{"compound": "NbO", "space_group": "P-6m2, no. 187", "method": "DFT-PBEsol", "near-Fermi-level density of states (DOS, window half-width ≈ 0.2 eV) [states/eV per atom]": 0.522, "avg. Fermi velocity v_F [10⁵ m/s]": 6.212}
{"compound": "β″-MgAl3", "method": "DFT-HSE06", "near-Fermi-level density of states (DOS, window half-width ≈ 0.2 eV) [states/eV per atom]": 0.276}